ZrO₂ (polar orthorhombic, Pca2_1) with Sr on 3.12% of cation sites and O-site vacancies of which 1.56% of O sites are compensating and 1.56% uncompensated, stress-free, Zr₃₁SrO₆₂ SQS supercell, one configuration by r²SCAN+rVV10 -> average effective coordination number of Sr 6.3, average bond distance of Sr to its bonded neighbors 2.442 Å, average effective coordination number of Zr 6.5, average bond distance of Zr to its bonded neighbors 2.142 Å, average effective coordination number of O 3.4, average bond distance of O to its bonded neighbors 2.144 Å
8-formula-unit BaTiO₃ perovskite supercell with 4 Sr substituted for Ba and 4 Hf for Ti, one SQS supercell relaxed to zero stress, P1 symmetry by r²SCAN+rVV10 (remark: not checked against measurements) -> effective CN of Sr atoms 10.9, maximum Sr displacement from the ideal position 0.14 Å, average length of the bonds to titanium 1.950 Å, min. Ti bond length 1.839 Å, effective CN of Ti atoms 5.3, maximum Ti displacement from the ideal position 0.16 Å